Calculated properties

NiAs-type cobalt monoantimonide(112̄0), 9.6 Å thick film by r2SCAN+rVV10 => DOS within ~0.4 eV of EF 1.005 states/eV per atom